DFT results

amorphous In-Ga-Zn oxide (In:Ga:Zn = 4:2:3), In atom (neighbours O at 2.09, 2.10, 2.11, 2.23 and 2.38 Å; nearest metal In at 3.33 Å; 7.32 Å from the defect) at an O vacancy holding one H (charge 0; as H on metal; the missing O was bonded to 3 In; nearest metals In at 2.1 Å, In at 2.2 Å, In at 2.3 Å, Ga at 3.0 Å and Zn at 3.4 Å); LAK on r2SCAN geometries (remark: a learned potential made the glass; it may ionize in a larger cell; this form is never the stable one in HSE06); s-like net spin within the atom's PAW radius 0.003 electrons; n_p↑ − n_p↓ within the atomic PAW sphere 0.000 electrons; n_d↑ − n_d↓ in the atom's PAW sphere 0.000 electrons
an extra Rh atom in amorphous SrTiO3, mean over cells' lowest sites; PBEsol on r2SCAN geometries (remark: not checked against measurements; a learned potential made the glass); (+3/+1) charge transition level above the VBM 1.20 eV; (+1/−1) charge transition level above the VBM 2.46 eV
Ru(CH2CHCHCH2)(CO)3* → Ru(CH2CHCHCH2)(CO)2* + CO* on NH-precovered Ru(0001) (7.5 NH/nm²), slab area 1.59 × 10⁻¹⁴ cm² per cell; harmonic transition-state theory on RPBE//rev-vdW-DF2 (remark: a ligand is bound by another atom than usual; the layer has a lower arrangement that the search missed; may be too fast, as any rise to the separated fragments isn't counted; the reactant is unbound in this method, so this means little); log₁₀ of the forward rate constant k_f (s⁻¹) at 200 °C 12.3; log₁₀ of the forward rate constant k_f (s⁻¹) at 300 °C 12.5; log₁₀ of the forward rate constant k_f (s⁻¹) at 400 °C 12.6
the reaction Mo(N(CH3)2)* → Mo* + N(CH3)2* on Mo/Si-terminated tetragonal MoSi2(110); RPBE//rev-vdW-DF2 (remark: this method puts whole depositions too far uphill); reaction energy with each species adsorbed separately 0.91 eV
clean GaN(000-1)-(2×2) surface with Ga adatoms, neutral Y atom on Ga's site, slab model with a 1.05 nm² lateral cell; ωB97M-V//r2SCAN+rVV10 (remark: r2SCAN+rVV10 missed its lab check); ΔE_seg from layer 6 to layer 2, negative when the atom prefers layer 2 -2.54 eV; E_seg, 6th → 4th layer (negative if favorable) -0.11 eV
the second transition state in the aqueous cleavage of the Sn-O bond of Sn(OH)2F-OSn(OH)3 (a cluster model of SnO2) by HCl, 3 further explicit waters, etchant at 1 mol/L, its parts already together, a path on which the metal first binds the new group; at this point: Sn-O breaks; ωB97M-V/SMD//B3LYP-D4; Wiberg bond index of the Sn–O bond to the leaving group 0.05; partial charge on the central Sn from IAO population analysis 1.87 e; partial charge on the leaving oxygen from intrinsic atomic orbital analysis -0.93 e
amorphous mixed oxide of indium, gallium and zinc in the atomic proportions 1:2:1, O atom (neighbours Ga at 1.80 Å (which has 4 O), Zn at 1.90 Å (4 O), Zn at 1.93 Å (4 O)), no defects, quench #6, broadening = 1 eV, energy calibrated to expt. ZnO peak; LAK with a full core hole on r2SCAN geometries (remark: not checked against measurements; a learned potential made the glass); absolute height of the 1st of 2 peaks in the oxygen K-edge absorption spectrum 1.22 Mb; O K-edge XAS intensity at the top of peak 2 of 2 (as a cross section) 0.89 Mb
a bilayer of HfSSe (Se-Hf-S from the bottom) on HfS2 in AbC BcA stacking, sites lettered from the bottom, anions in capitals, strained to a common lattice; HSE06-D3(BJ) on r2SCAN+rVV10 geometries (remark: not checked against measurements; sensitive to the layer spacing, which this method didn't relax); relative energy with respect to AbC AbC stacking 32.69 meV per unit cell
splitting of surface-bound SiHCl3 into adsorbed SiCl3 and one hydrogen adatom on the silicon-terminated (110) face of Mo3Si precovered with 8.9 chlorine atoms per square nanometer, slab area 1.35 × 10⁻¹⁴ cm² per cell; harmonic transition-state theory on RPBE//rev-vdW-DF2 (remark: the layer rearranges into a higher form than its reference, and a lower one may exist; DFT didn't follow the whole path; may be too fast, as any rise to the separated fragments isn't counted; the reactant is unbound in this method, so this means little); log₁₀ of the forward rate constant k_f (s⁻¹) at 200 °C -34.2; log₁₀ of the forward rate constant k_f (s⁻¹) at 300 °C -26.2; log₁₀ of the forward rate constant k_f (s⁻¹) at 400 °C -20.6
non-crystalline In-Ga oxide of metal composition In:Ga = 1:2, In atom (neighbours O at 2.07, 2.08, 2.09, 2.10 and 2.59 Å; nearest metal Ga at 3.14 Å; 2.73 Å from the defect) at interstitial H (charge +1; as a hydroxyl; nearest metals Ga at 2.3 Å, Ga at 2.7 Å, In at 2.7 Å, Ga at 2.8 Å and Ga at 2.9 Å); r2SCAN (remark: not checked against measurements; a learned potential made the glass; includes a lasting rearrangement of the glass; without the cell's charged background, about 0.2 eV higher per unit of positive charge; with the core hole its sign may differ); initial-state indium 1s core-electron binding energy minus its mean value in the film without defects 0.29 eV; ΔE_B(In 1s, initial state) with respect to the same site in the defect-free cell 0.29 eV
regular silicon-oxygen bond near the interface of amorphous HfO2 on amorphous SiO2, 1.3 Å into the amorphous SiO2 from interface 1, total charge 0, reaction: among the atoms of Si-O + HCl, a step that breaks Cl-H and forms O-H and Si-Cl; r2SCAN (remark: one path at one site in one model; a more direct path may be much lower; more than one step, with one saddle converged; only H's modes are counted, with one too many at the saddle; not checked against measurements); ZPE correction to E_a,fwd with ordinary hydrogen (protium) -0.010 eV; zero-point energy correction to the forward activation energy, with deuterium -0.007 eV; zero-point vibrational energy correction to the reverse activation barrier, ordinary hydrogen (¹H) -0.094 eV; zero-point contribution to the barrier of the back reaction with deuterium -0.067 eV; ΔZPE of reaction for H 0.084 eV; change in reaction energy due to zero-point energy, deuterated 0.060 eV
clean anatase TiO2(101) surface, Ti atom (bonded to 4 Cl, and to 2 O of the surface) of intact adsorbed TiCl4, at a coverage of 0.86/nm²; r2SCAN ΔSCF on r2SCAN+rVV10 geometries (remark: its lab check passed, but had no case like this; less sure for a transition metal in a compound); ΔBE(Ti 2p3/2) vs. the substrate peak -0.02 eV; initial-state Ti 2p3/2 chemical shift referenced to the substrate signal 0.23 eV; Ti 2p3/2 core-level shift from the substrate line (final-state part only) -0.25 eV
amorphous In-Ga oxide (In:Ga = 2:1), O atom (bonded to 3 In and 1 Ga at 2.00 to 2.24 Å) (the lower in coupling of 2 such), defect-free, quenched sample 3; HSE06 on r2SCAN geometries (remark: such values missed their lab check; a learned potential made the glass); NQCC C_Q for ¹⁷O -2.03 MHz
bare buckled-dimer Si(100)-p(2×2) + Cl (10.2 nm⁻²), recoil ejection of Cl from the surface, 3.683 eV Cl recoil perpendicular to and away from the surface, outermost site, 1 Cl–Si surface bond, cell area 1.18 nm², 0 K, one run; r2SCAN molecular dynamics; potential energy change at 13.4 fs 0.58 eV; potential energy change at 25.2 fs 1.16 eV; potential energy change at 46.36 fs 1.66 eV; potential energy change at 81.38 fs 2.46 eV; potential energy change at 152.93 fs 2.83 eV; potential energy change at 220.49 fs 2.66 eV
amorphous mixed oxide of indium, gallium and zinc in the atomic proportions 1:4:1, Ga atom (bonded to 5 O at 1.91 to 2.04 Å), pristine, quenched model 3; r2SCAN (remark: such values missed their lab check; a learned potential made the glass); NQCC C_Q for Ga-71 15.3 MHz; EFG tensor asymmetry 0.65
adsorbed CH3CHCH on the Al-terminated ZrAl3(110) slab in the D0₂₃ structure; rev-vdW-DF2; Bader net charge Q_ads -0.99 e; ΔΦ upon adsorption (1 adsorbate per 1.47 nm²) -0.34 eV; largest harmonic frequency of the adsorbed species 3021 cm⁻¹